Formula; Case; Method; Bader charge of Ta (ground state) [e]; Bader charge of Ta (with the core hole, counting its charge) [e]
bare Ta(110) surface; "surface Ta atom (bonded to H and 10 Ta, and to C of the adsorbate; 0.1 Å above the adsorbate-free surface's top heavy atom) beside intact adsorbed SiMe3(NHSiMe3), coverage = 0.81/nm2"; r2SCAN on r2SCAN+rVV10 geometries; 0.03; -0.67